| crystal | case | functional | remark | Al 2p3/2 core-level binding energy (CLBE, from the surface's pre-adsorption vacuum level, aligned to one measured peak) [eV] |
|---|---|---|---|---|
| amorphous Al2O3 with 7.2 OH per nm² | surface Al atom (bonded to 5 O, and to O of the adsorbate; 1.9 Å below the adsorbate-free surface's top heavy atom) beside intact adsorbed acetone, coverage 0.90 per nm² | r²SCAN ΔSCF on r²SCAN+rVV10 geometries | one small patch, and a learned potential made the glass; the surface is metastable, as it has a lower form; its calibration, in a metal, may not carry over | 79.89 |